Calculations on the gas-phase abstraction Ru(PhEt)(chd) + F → Ru(cyclo[CH2CHCHCHCHCH])(PhEt) + HF (PhEt: ethylbenzene, chd: 1,3-cyclohexadiene) with transition-state theory with Eckart tunneling on r2SCAN-D4//ωB97X-D3(BJ) (remark: not checked against measurements; in ωB97M-V at 300 °C it's limited by collisions, so only an upper bound; overstated, as the saddle lies below the reactants) yield a log10 of the high-pressure-limit rate constant (cm³ molecule⁻¹ s⁻¹) at 100 °C of -9.3, a log10 of the high-pressure-limit rate constant (cm³ molecule⁻¹ s⁻¹) at 200 °C of -9.2, a log10 of the high-pressure-limit rate constant (cm³ molecule⁻¹ s⁻¹) at 300 °C of -9.2 and a log10 of the high-pressure-limit rate constant (cm³ molecule⁻¹ s⁻¹) at 400 °C of -9.2. Calculations on the gas-phase oxidative addition of H2O to Pt(CH3)2(CO) to form PtH(CH3)2(OH)(CO) with transition-state theory with Eckart tunneling on r2SCAN-D4//ωB97X-D3(BJ) (remark: the same calculation in ωB97M-V missed its lab check on rates; may be far slower at low pressure) yield a log10 of the high-pressure-limit rate constant (cm³ molecule⁻¹ s⁻¹) at 100 °C of -26.0, a log10 of the high-pressure-limit rate constant (cm³ molecule⁻¹ s⁻¹) at 200 °C of -23.3, a log10 of the high-pressure-limit rate constant (cm³ molecule⁻¹ s⁻¹) at 300 °C of -21.6 and a log10 of the high-pressure-limit rate constant (cm³ molecule⁻¹ s⁻¹) at 400 °C of -20.3. Calculations on the gas-phase reaction SiBr2(OH)2 + H2O → SiBr(OH)3 + HBr with transition-state theory with Eckart tunneling on CCSD(T)//ωB97X-D3(BJ) (remark: the same calculation in ωB97M-V missed its lab check on rates; part of the path wasn't followed, so the barrier may be higher; its basis overbinds saddles with such heavy atoms, so the barrier is probably too low) yield a log10 of the high-pressure-limit rate constant (cm³ molecule⁻¹ s⁻¹) at 100 °C of -22.7, a log10 of the high-pressure-limit rate constant (cm³ molecule⁻¹ s⁻¹) at 200 °C of -20.9, a log10 of the high-pressure-limit rate constant (cm³ molecule⁻¹ s⁻¹) at 300 °C of -19.8 and a log10 of the high-pressure-limit rate constant (cm³ molecule⁻¹ s⁻¹) at 400 °C of -18.9. Calculations on the gas-phase ligand exchange SiH3OCH3 + BH3 → SiH4 + BH2OCH3 with transition-state theory with Eckart tunneling on r2SCAN-D4//ωB97X-D3(BJ) (remark: not checked against measurements; overstated, as the saddle lies below the reactants) yield a log10 of the high-pressure-limit rate constant (cm³ molecule⁻¹ s⁻¹) at 100 °C of -11.9, a log10 of the high-pressure-limit rate constant (cm³ molecule⁻¹ s⁻¹) at 200 °C of -12.3, a log10 of the high-pressure-limit rate constant (cm³ molecule⁻¹ s⁻¹) at 300 °C of -12.5 and a log10 of the high-pressure-limit rate constant (cm³ molecule⁻¹ s⁻¹) at 400 °C of -12.7. Calculations on the gas-phase addition MoO2(acac)2 + SiH4 → Mo(SiH3O)(acac)2(OH) (acac: acetylacetonate) with transition-state theory with Eckart tunneling on PW6B95-D3(BJ)//ωB97X-D3(BJ) (ωB97X-V for some structures) (remark: not checked against measurements; needs a change of spin, so may be far slower; may be far slower at low pressure; a path in another spin may be far faster) yield a log10 of the high-pressure-limit rate constant (cm³ molecule⁻¹ s⁻¹) for the singlet pathway at 100 °C of -30.3, a log10 of the high-pressure-limit rate constant (cm³ molecule⁻¹ s⁻¹) for the singlet pathway at 200 °C of -26.9, a log10 of the high-pressure-limit rate constant (cm³ molecule⁻¹ s⁻¹) for the singlet pathway at 300 °C of -24.7 and a log10 of the high-pressure-limit rate constant (cm³ molecule⁻¹ s⁻¹) for the singlet pathway at 400 °C of -23.0. Calculations on the gas-phase reaction Pt(CH3)2(CO)2 + N2H4 → Pt(NH2NH)(CH3)(CO)2 + CH4 with transition-state theory with Eckart tunneling on r2SCAN-D4//ωB97X-D3(BJ) (remark: the same calculation in ωB97M-V missed its lab check on rates) yield a log10 of the high-pressure-limit rate constant (cm³ molecule⁻¹ s⁻¹) at 100 °C of -34.8, a log10 of the high-pressure-limit rate constant (cm³ molecule⁻¹ s⁻¹) at 200 °C of -30.7, a log10 of the high-pressure-limit rate constant (cm³ molecule⁻¹ s⁻¹) at 300 °C of -27.9 and a log10 of the high-pressure-limit rate constant (cm³ molecule⁻¹ s⁻¹) at 400 °C of -25.8. With transition-state theory with Eckart tunneling on r2SCAN-D4//ωB97X-D3(BJ), we obtain for the exchange reaction WH(O)2Cl(g) + SiH4(g) → WH2(O)2(g) + SiH3Cl(g) (remark: not checked against measurements) a log10 of the high-pressure-limit rate constant (cm³ molecule⁻¹ s⁻¹) at 100 °C of -27.4, a log10 of the high-pressure-limit rate constant (cm³ molecule⁻¹ s⁻¹) at 200 °C of -24.4, a log10 of the high-pressure-limit rate constant (cm³ molecule⁻¹ s⁻¹) at 300 °C of -22.5 and a log10 of the high-pressure-limit rate constant (cm³ molecule⁻¹ s⁻¹) at 400 °C of -21.1. With transition-state theory with Eckart tunneling on PW6B95-D3(BJ)//ωB97X-D3(BJ), we obtain for the gas-phase reaction Si(OCH3)4 + HCOOH → Si(OCH3)3(OCHO) + CH3OH (remark: the same calculation in ωB97M-V missed its lab check on rates) a log10 of the high-pressure-limit rate constant (cm³ molecule⁻¹ s⁻¹) at 100 °C of -21.6, a log10 of the high-pressure-limit rate constant (cm³ molecule⁻¹ s⁻¹) at 200 °C of -20.4, a log10 of the high-pressure-limit rate constant (cm³ molecule⁻¹ s⁻¹) at 300 °C of -19.5 and a log10 of the high-pressure-limit rate constant (cm³ molecule⁻¹ s⁻¹) at 400 °C of -18.8.